Ba1 Ga1 Pd2 Sb1 (No. 129), (100) surface, 4.6 Å film; LDA; vacuum work function: 3.0 eV